When the (101̄2) face of hexagonal Co1 Sn1 (P6₃/mmc) is calculated with r²SCAN, the work function is 4.2 eV.

We ran r²SCAN on the (011̄2) face of rhombohedral B36 Hf1 Sc17 (R3̄m) and found that its work function is 3.8 eV.

We ran PBEsol on the (303̄1) face of hexagonal In3 Sr1 (P6₃/mmc) and found that its work function is 3.6 eV.

When the (100) face of tetragonal As1 Co1 H1 La1 (P4/nmm) is calculated with r²SCAN, the work function is 3.2 eV.

We ran PBEsol on the (111) surface of Ti2CuGa (P4/mmm) and found that its work function is 4.4 eV.

We ran r²SCAN on the (001) face of orthorhombic In1 Nd1 Ni2 (Pmma) (spin-paired calculation) and found that its work function is 3.8 eV.

When the (101̄6) face of hexagonal Al1 Pt2 Y1 (P6₃/mmc) is calculated with r²SCAN, the work function is 3.6 eV.

We ran LDA on the (104) surface of Sc3Ir4Zn (P4/mmm) and found that its work function is 4.5 eV.

When the (112̄2) face of hexagonal Fe3 Mo2 Si1 (P6₃/mmc) is calculated with r²SCAN, the work function is 4.2 eV.

We ran r²SCAN on the (201̄) face of monoclinic Ir1 Mn3 Sc2 (C2/m) and found that its work function is 3.1 eV.

When the (301) face of tetragonal Sc2 Si2 Tc1 (P4/mbm) is calculated with r²SCAN, the work function is 3.8 eV.

When the (001) face of orthorhombic Ir2 O6 Sr1 (Pnma) is calculated with r²SCAN, the work function is 5.2 eV.

When the (100) face of tetragonal La1 Pt2 Zn4 (P4₂/mnm) is calculated with r²SCAN, the work function is 2.7 eV.

When the (110) surface of Zr8N5 (C2/m) is calculated with r²SCAN, the work function is 3.0 eV.

When the (511) face of monoclinic Al2 Pd13 (C2/m) is calculated with r²SCAN, the work function is 5.0 eV.

We ran r²SCAN on the (110) face of orthorhombic Al1 Cu2 Zn1 (Pmm2) and found that its work function is 4.6 eV.